Computed values

Crystal & Space group & Theory & Mean electron effective mass [m_e] \\
\hline
KPdZrF₇ & Pnna, #52 & r2SCAN meta-GGA & 42.00 \\